Q: What does r²SCAN give for a complex of a substitutional Sn impurity at the Ga site and the H interstitial in β-Ga₂O₃ (#12) (Ga site with CN = 6, q = 0, Cs defect geometry)?
A: The ⟨d(H–Ga)⟩ over 2 Ga neighbors of the defect H is 1.694 angstrom and the total spin magnetic moment is 0 μ_B.

Task: estimate the r²SCAN result for In on Ga's site next to interstitial H in wurtzite GaN (P63mc) (charge -1, Cs symmetry).
Answer: ⟨d(H–Ga)⟩ (defect H, 2 neighbors, 72-site cell, 1 k-point) 1.835 angstrom and total spin magnetic moment 0 μ_B